Calculated properties

Au1 La3 S7 Si1 (space group P63, #173)
functional: HSE06
computed band gap Eg: 2.59 eV

SrInAl intermetallic (space group Ima2, #46)
functional: r²SCAN
plasma frequency: 2.58 eV
square root of the mean-square Fermi velocity: 5.75 ×10⁵ m/s
interconnect figure of merit ρλ: 46.1 ×10⁻¹⁶ Ω m²
minimum plasma frequency: 2.14 eV
maximum plasma frequency: 3.10 eV
figure of merit ρλ along the optimal transport axis: 33.1 ×10⁻¹⁶ Ω m²

Sc2Ru5AlB2 (scandium ruthenium aluminum boride) (space group P4/mbm, #127)
functional: r²SCAN
n(Sc 3d) per atom summed over filled states: 1.7
occupied Sc 3d band centre relative to EF: -2.16 eV
n(Ru 4d) per atom summed over filled states: 7.4
occupied Ru 4d band centre relative to EF: -2.35 eV
n(Al 3p) per atom summed over filled states: 2.2
occupied Al 3p band centre relative to EF: -3.04 eV

MgAu3Ga intermetallic (space group Pmmn, #59)
functional: r²SCAN
plasma frequency: 6.58 eV
square root of the mean-square Fermi velocity: 9.68 ×10⁵ m/s
interconnect figure of merit ρλ: 11.5 ×10⁻¹⁶ Ω m²
minimum plasma frequency: 5.85 eV
maximum plasma frequency: 7.09 eV
figure of merit ρλ along the optimal transport axis: 10.1 ×10⁻¹⁶ Ω m²

KMnAlF6 (potassium manganese aluminum fluoride) (space group Pnma, #62)
functional: r²SCAN+U
mean Bader atomic volume of potassium: 20.9 Å^3
mean Bader atomic volume of manganese: 9.8 Å^3
mean Bader atomic volume of aluminum: 3.0 Å^3
mean Bader atomic volume of fluorine: 14.4 Å^3

CdC2O4·3H2O (space group P-1)
functional: r²SCAN+rVV10
modulus of rigidity: 12.8 GPa
E-modulus: 33.9 GPa
Poisson's ratio: 0.32
calculated density: 2.83 g/cm^3
inverse volume compressibility: 28.9 GPa
universal anisotropy index A^U: 2.1

I1 Nb1 O2 (space group Pnma, #62)
functional: r²SCAN+rVV10
mean Bader atomic volume of niobium: 10.0 Å^3
mean Bader atomic volume of oxygen: 13.3 Å^3
mean Bader atomic volume of iodine: 40.7 Å^3

PaHTe (space group P-6m2)
functional: r²SCAN
shortest Pa–H distance: 2.32 Å
shortest Pa–Te distance: 3.21 Å

lanthanum pyrosilicate (space group P1, #1)
functional: GW (G0W0 from r²SCAN)
QP weight at the VBM: 0.79
quasiparticle weight at the conduction band minimum: 0.82

CrAlB4 (chromium aluminum boride) (space group Immm, #71)
functional: r²SCAN
remark: With all its spins parallel, the crystal lies 62 meV per spin above this order in r2SCAN, which is far less than in the model. So its spins don't follow the model, and none of these values can be relied on
mean Cr spin magnetic moment including the spin polarization it induces: 2.07 Bohr magnetons

RbLuCuS3 (rubidium lutetium copper sulfide) (space group Cmcm, #63)
functional: r²SCAN
EFG Vzz (Rb): 3.39 ×10²¹ V/m²
EFG asymmetry parameter η at the Rb site: 0.20
abs(CQ) for Rb: 10.9 MHz
max. NQR freq. (Rb): 5.51 MHz
EFG Vzz (Lu): 8.47 ×10²¹ V/m²
EFG asymmetry parameter η at the Lu site: 0.37

Ac1 Bi1 O1 Se2 (space group P4/nmm, #129)
functional: r²SCAN+rVV10 shifted to the HSE06 gap
computed offset of the absorption onset above the band gap: 0.00 eV
direct optical absorption onset E_onset at 10 μm⁻¹: 1.41 eV
α_direct at λ = 589 nm: 48 per μm
ideal solar cell efficiency for a 0.5 μm thick absorber with direct absorption only: 31.5 %